DFT (r2SCAN) predicts that Ti3B4C [P63/mmc] has a V/N of 8.9 Å³ per atom.

DFT (r2SCAN) gives ZrNbSi [Pnma] a calculated energy band gap of 0.00 eV.

hybrid DFT (HSE06) gives Ba7O2H7Cl3 [R3m] a calculated energy band gap of 1.05 eV.

derived from diffusion Monte Carlo on cohesion (with LDA's fixed nodes, against r2SCAN+rVV10) predicts that Ba2SbI [Fm-3m] has a downward DMC correction to the cohesive energy of 0.21 eV/atom.